First-principles data

1. LaLiOSe in P4/nmm: r2SCAN V/N 19 Å^3/atom
2. Sc4Zr5 in I4/mmm: r2SCAN V/N 24 Å^3/atom
3. Ag2ZrS3 in Cc: r2SCAN V/N 20 Å^3/atom
4. Cu2LaRh in Pmmn: r2SCAN V/N 18 Å^3/atom